We ran ωB97X-D3(BJ) on the vapor-phase ligand metathesis of Zr(CH3)3Cl with Al(CH3)3 giving Zr(CH3)4 and Al(CH3)2Cl and found that its bond length r(Zr–Cl) (reactant 1, reacting bond) is 2.36 angstrom, its BO_Mayer(Zr–Cl) of the reacting bond in reactant 1 is 1.01, its Hirshfeld charge q_Zr in reactant 1 is 0.73 e, its r(Al-C) for the reacting bond of reactant 2 is 1.96 angstrom, its Mayer bond order (MBO) of the reactive Al–C bond in the second reactant is 1.05 and its q(Al) (Hirshfeld, second reactant) is 0.59 e.